Simulation summary

formula & method & remark & result \\
\hline
Ge$_{23}$As$_{7}$Se$_{39}$S$_{31}$ glass & r²SCAN+rVV10 & a learned potential made the glass; this method failed its lab check; its conductivities tend to be low & thermal conductivity (Allen-Feldman, 100 K) 0.127 W/(m K); thermal conductivity (Allen-Feldman, 150 K) 0.137 W/(m K); thermal conductivity (Allen-Feldman, 200 K) 0.142 W/(m K); thermal conductivity (Allen-Feldman, 250 K) 0.145 W/(m K); thermal conductivity (Allen-Feldman, 400 K) 0.148 W/(m K); thermal conductivity (Allen-Feldman, 500 K) 0.149 W/(m K) \\
(SiO$_{2}$)$_{0.8}$(La$_{2}$O$_{3}$)$_{0.143}$(ZrO$_{2}$)$_{0.057}$ glass & r²SCAN+rVV10 & a learned potential made the glass; this method failed its lab check; its conductivities tend to be low & thermal conductivity (Allen-Feldman, 100 K) 0.369 W/(m K); thermal conductivity (Allen-Feldman, 150 K) 0.490 W/(m K); thermal conductivity (Allen-Feldman, 200 K) 0.574 W/(m K); thermal conductivity (Allen-Feldman, 250 K) 0.635 W/(m K); thermal conductivity (Allen-Feldman, 400 K) 0.744 W/(m K); thermal conductivity (Allen-Feldman, 500 K) 0.784 W/(m K) \\
In$_{9}$Sb$_{27}$Se$_{54}$S$_{10}$ glass & r²SCAN+rVV10 & a learned potential made the glass; this method failed its lab check; its conductivities tend to be low & thermal conductivity (Allen-Feldman, 100 K) 0.154 W/(m K); thermal conductivity (Allen-Feldman, 150 K) 0.164 W/(m K); thermal conductivity (Allen-Feldman, 200 K) 0.168 W/(m K); thermal conductivity (Allen-Feldman, 250 K) 0.170 W/(m K); thermal conductivity (Allen-Feldman, 400 K) 0.173 W/(m K); thermal conductivity (Allen-Feldman, 500 K) 0.173 W/(m K) \\
(SiO$_{2}$)$_{0.34}$(TiO$_{2}$)$_{0.07}$(TeO$_{2}$)$_{0.59}$ glass & r²SCAN+rVV10 & a learned potential made the glass; this method failed its lab check; its conductivities tend to be low & thermal conductivity (Allen-Feldman, 100 K) 0.324 W/(m K); thermal conductivity (Allen-Feldman, 150 K) 0.419 W/(m K); thermal conductivity (Allen-Feldman, 200 K) 0.484 W/(m K); thermal conductivity (Allen-Feldman, 250 K) 0.530 W/(m K); thermal conductivity (Allen-Feldman, 400 K) 0.610 W/(m K); thermal conductivity (Allen-Feldman, 500 K) 0.638 W/(m K) \\
Sb$_{36}$Se$_{64}$ glass & r²SCAN+rVV10 & a learned potential made the glass; this method failed its lab check; its conductivities tend to be low & thermal conductivity (Allen-Feldman, 100 K) 0.150 W/(m K); thermal conductivity (Allen-Feldman, 150 K) 0.159 W/(m K); thermal conductivity (Allen-Feldman, 200 K) 0.163 W/(m K); thermal conductivity (Allen-Feldman, 250 K) 0.165 W/(m K); thermal conductivity (Allen-Feldman, 400 K) 0.167 W/(m K); thermal conductivity (Allen-Feldman, 500 K) 0.168 W/(m K) \\
(In$_{2}$O$_{3}$)$_{0.681}$(SnO$_{2}$)$_{0.185}$(ZnO)$_{0.134}$ glass & r²SCAN+rVV10 & a learned potential made the glass; this method failed its lab check; its conductivities tend to be low & thermal conductivity (Allen-Feldman, 100 K) 0.448 W/(m K); thermal conductivity (Allen-Feldman, 150 K) 0.586 W/(m K); thermal conductivity (Allen-Feldman, 200 K) 0.680 W/(m K); thermal conductivity (Allen-Feldman, 250 K) 0.744 W/(m K); thermal conductivity (Allen-Feldman, 400 K) 0.841 W/(m K); thermal conductivity (Allen-Feldman, 500 K) 0.869 W/(m K) \\
amorphous Al82Hf18 oxynitride with 48% N & r²SCAN+rVV10 & a learned potential made the glass; this method failed its lab check; its conductivities tend to be low & thermal conductivity (Allen-Feldman, 100 K) 0.401 W/(m K); thermal conductivity (Allen-Feldman, 150 K) 0.644 W/(m K); thermal conductivity (Allen-Feldman, 200 K) 0.837 W/(m K); thermal conductivity (Allen-Feldman, 250 K) 0.982 W/(m K); thermal conductivity (Allen-Feldman, 400 K) 1.23 W/(m K); thermal conductivity (Allen-Feldman, 500 K) 1.31 W/(m K) \\
(HfO$_{2}$)$_{0.95}$(ZrO$_{2}$)$_{0.05}$ glass & r²SCAN+rVV10 & a learned potential made the glass; this method failed its lab check; its conductivities tend to be low & thermal conductivity (Allen-Feldman, 100 K) 0.423 W/(m K); thermal conductivity (Allen-Feldman, 150 K) 0.587 W/(m K); thermal conductivity (Allen-Feldman, 200 K) 0.714 W/(m K); thermal conductivity (Allen-Feldman, 250 K) 0.808 W/(m K); thermal conductivity (Allen-Feldman, 400 K) 0.959 W/(m K); thermal conductivity (Allen-Feldman, 500 K) 1.01 W/(m K) \\
amorphous LiTaO3 & r²SCAN+rVV10 & a learned potential made the glass; this method failed its lab check; its conductivities tend to be low & thermal conductivity (Allen-Feldman, 100 K) 0.344 W/(m K); thermal conductivity (Allen-Feldman, 150 K) 0.487 W/(m K); thermal conductivity (Allen-Feldman, 200 K) 0.592 W/(m K); thermal conductivity (Allen-Feldman, 250 K) 0.668 W/(m K); thermal conductivity (Allen-Feldman, 400 K) 0.794 W/(m K); thermal conductivity (Allen-Feldman, 500 K) 0.834 W/(m K) \\
amorphous Hf64Sr22Sc14 oxynitride with 18% N & r²SCAN+rVV10 & a learned potential made the glass; this method failed its lab check; its conductivities tend to be low & thermal conductivity (Allen-Feldman, 600 K) 0.830 W/(m K) \\
(SnO$_{2}$)$_{0.718}$(Ga$_{2}$O$_{3}$)$_{0.147}$(In$_{2}$O$_{3}$)$_{0.135}$ glass & r²SCAN+rVV10 & a learned potential made the glass; this method failed its lab check; its conductivities tend to be low & thermal conductivity (Allen-Feldman, 100 K) 0.424 W/(m K); thermal conductivity (Allen-Feldman, 150 K) 0.563 W/(m K); thermal conductivity (Allen-Feldman, 200 K) 0.662 W/(m K); thermal conductivity (Allen-Feldman, 250 K) 0.731 W/(m K); thermal conductivity (Allen-Feldman, 400 K) 0.841 W/(m K); thermal conductivity (Allen-Feldman, 500 K) 0.874 W/(m K) \\
amorphous Ge13Te52S35 & r²SCAN+rVV10 & a learned potential made the glass; this method failed its lab check; its conductivities tend to be low & thermal conductivity (Allen-Feldman, 100 K) 0.121 W/(m K); thermal conductivity (Allen-Feldman, 150 K) 0.128 W/(m K); thermal conductivity (Allen-Feldman, 200 K) 0.130 W/(m K); thermal conductivity (Allen-Feldman, 250 K) 0.132 W/(m K); thermal conductivity (Allen-Feldman, 400 K) 0.133 W/(m K); thermal conductivity (Allen-Feldman, 500 K) 0.134 W/(m K) \\
(In$_{2}$O$_{3}$)$_{0.408}$(GeO$_{2}$)$_{0.324}$(MgO)$_{0.268}$ glass & r²SCAN+rVV10 & a learned potential made the glass; this method failed its lab check; its conductivities tend to be low & thermal conductivity (Allen-Feldman, 600 K) 0.835 W/(m K) \\
(SiO$_{2}$)$_{0.589}$(TiO$_{2}$)$_{0.221}$(CaO)$_{0.137}$(B$_{2}$O$_{3}$)$_{0.053}$ glass & r²SCAN+rVV10 & a learned potential made the glass; this method failed its lab check; its conductivities tend to be low & thermal conductivity (Allen-Feldman, 600 K) 0.951 W/(m K) \\
amorphous Ge5Te81Se14 & r²SCAN+rVV10 & a learned potential made the glass; this method failed its lab check; its conductivities tend to be low & thermal conductivity (Allen-Feldman, 100 K) 0.132 W/(m K); thermal conductivity (Allen-Feldman, 150 K) 0.136 W/(m K); thermal conductivity (Allen-Feldman, 200 K) 0.138 W/(m K); thermal conductivity (Allen-Feldman, 250 K) 0.139 W/(m K); thermal conductivity (Allen-Feldman, 400 K) 0.140 W/(m K); thermal conductivity (Allen-Feldman, 500 K) 0.140 W/(m K) \\
(ZnO)$_{0.434}$(SnO$_{2}$)$_{0.361}$(Ga$_{2}$O$_{3}$)$_{0.175}$(In$_{2}$O$_{3}$)$_{0.03}$ glass & r²SCAN+rVV10 & a learned potential made the glass; this method failed its lab check; its conductivities tend to be low & thermal conductivity (Allen-Feldman, 600 K) 0.928 W/(m K) \\
Al$_{0.49}$Si$_{0.28}$Hf$_{0.23}$O$_{0.823}$N$_{0.621}$ glass & r²SCAN+rVV10 & a learned potential made the glass; this method failed its lab check; its conductivities tend to be low & thermal conductivity (Allen-Feldman, 600 K) 1.20 W/(m K) \\
amorphous Ta86Nb14 oxide & r²SCAN+rVV10 & a learned potential made the glass; this method failed its lab check; its conductivities tend to be low & thermal conductivity (Allen-Feldman, 100 K) 0.365 W/(m K); thermal conductivity (Allen-Feldman, 150 K) 0.489 W/(m K); thermal conductivity (Allen-Feldman, 200 K) 0.577 W/(m K); thermal conductivity (Allen-Feldman, 250 K) 0.640 W/(m K); thermal conductivity (Allen-Feldman, 400 K) 0.749 W/(m K); thermal conductivity (Allen-Feldman, 500 K) 0.786 W/(m K) \\
Si$_{65}$H$_{35}$ glass (at.%, ρ = 2.146 g/cm³) & r²SCAN+rVV10 & a learned potential made the glass; this method failed its lab check; its conductivities tend to be low & thermal conductivity (Allen-Feldman, 600 K) 0.609 W/(m K) \\
Si$_{0.7}$Zr$_{0.21}$B$_{0.09}$O$_{1.521}$N$_{0.29}$ glass & r²SCAN+rVV10 & a learned potential made the glass; this method failed its lab check; its conductivities tend to be low & thermal conductivity (Allen-Feldman, 100 K) 0.384 W/(m K); thermal conductivity (Allen-Feldman, 150 K) 0.534 W/(m K); thermal conductivity (Allen-Feldman, 200 K) 0.639 W/(m K); thermal conductivity (Allen-Feldman, 250 K) 0.717 W/(m K); thermal conductivity (Allen-Feldman, 400 K) 0.857 W/(m K); thermal conductivity (Allen-Feldman, 500 K) 0.909 W/(m K) \\
C$_{89}$H$_{11}$ glass (at.%, ρ = 3.221 g/cm³) & r²SCAN+rVV10 & a learned potential made the glass; the glass is under strong stress; this method failed its lab check; its conductivities tend to be low & thermal conductivity (Allen-Feldman, 600 K) 3.80 W/(m K) \\
Si$_{63}$N$_{37}$ glass (at.%, ρ = 2.482 g/cm³) & r²SCAN+rVV10 & a learned potential made the glass; this method failed its lab check; its conductivities tend to be low & thermal conductivity (Allen-Feldman, 600 K) 1.03 W/(m K) \\
(HfO$_{2}$)$_{0.802}$(Nb$_{2}$O$_{5}$)$_{0.198}$ glass & r²SCAN+rVV10 & a learned potential made the glass; this method failed its lab check; its conductivities tend to be low & thermal conductivity (Allen-Feldman, 100 K) 0.394 W/(m K); thermal conductivity (Allen-Feldman, 150 K) 0.547 W/(m K); thermal conductivity (Allen-Feldman, 200 K) 0.664 W/(m K); thermal conductivity (Allen-Feldman, 250 K) 0.751 W/(m K); thermal conductivity (Allen-Feldman, 400 K) 0.896 W/(m K); thermal conductivity (Allen-Feldman, 500 K) 0.943 W/(m K) \\
(Nb$_{2}$O$_{5}$)$_{0.242}$(SiO$_{2}$)$_{0.46}$(GeO$_{2}$)$_{0.298}$ glass & r²SCAN+rVV10 & a learned potential made the glass; the cells have voids; this method failed its lab check; its conductivities tend to be low & thermal conductivity (Allen-Feldman, 600 K) 0.735 W/(m K) \\
(SiO$_{2}$)$_{0.87}$(P$_{2}$O$_{5}$)$_{0.13}$ glass & r²SCAN+rVV10 & a learned potential made the glass; this method failed its lab check; its conductivities tend to be low & thermal conductivity (Allen-Feldman, 600 K) 1.06 W/(m K) \\
amorphous Sb42Ge22Se36 & r²SCAN+rVV10 & a learned potential made the glass; this method failed its lab check; its conductivities tend to be low & thermal conductivity (Allen-Feldman, 600 K) 0.164 W/(m K) \\
amorphous Ge26Ag7Te43Se24 & r²SCAN+rVV10 & a learned potential made the glass; this method failed its lab check; its conductivities tend to be low & thermal conductivity (Allen-Feldman, 600 K) 0.147 W/(m K) \\
amorphous Ti48Lu40Zr12 oxide & r²SCAN+rVV10 & a learned potential made the glass; this method failed its lab check; its conductivities tend to be low & thermal conductivity (Allen-Feldman, 100 K) 0.391 W/(m K); thermal conductivity (Allen-Feldman, 150 K) 0.562 W/(m K); thermal conductivity (Allen-Feldman, 200 K) 0.692 W/(m K); thermal conductivity (Allen-Feldman, 250 K) 0.788 W/(m K); thermal conductivity (Allen-Feldman, 400 K) 0.943 W/(m K); thermal conductivity (Allen-Feldman, 500 K) 0.991 W/(m K) \\
amorphous Ge17Te45Se38 & r²SCAN+rVV10 & a learned potential made the glass; this method failed its lab check; its conductivities tend to be low & thermal conductivity (Allen-Feldman, 600 K) 0.123 W/(m K) \\
(Al$_{2}$O$_{3}$)$_{0.77}$(La$_{2}$O$_{3}$)$_{0.23}$ glass & r²SCAN+rVV10 & a learned potential made the glass; this method failed its lab check; its conductivities tend to be low & thermal conductivity (Allen-Feldman, 100 K) 0.430 W/(m K); thermal conductivity (Allen-Feldman, 150 K) 0.642 W/(m K); thermal conductivity (Allen-Feldman, 200 K) 0.803 W/(m K); thermal conductivity (Allen-Feldman, 250 K) 0.921 W/(m K); thermal conductivity (Allen-Feldman, 400 K) 1.12 W/(m K); thermal conductivity (Allen-Feldman, 500 K) 1.18 W/(m K) \\
(ZnO)$_{0.644}$(MgO)$_{0.226}$(Ga$_{2}$O$_{3}$)$_{0.079}$(Al$_{2}$O$_{3}$)$_{0.051}$ glass & r²SCAN+rVV10 & a learned potential made the glass; this method failed its lab check; its conductivities tend to be low & thermal conductivity (Allen-Feldman, 600 K) 0.942 W/(m K) \\
amorphous Ga22S30Se27Te21 & r²SCAN+rVV10 & a learned potential made the glass; this method failed its lab check; its conductivities tend to be low & thermal conductivity (Allen-Feldman, 600 K) 0.162 W/(m K) \\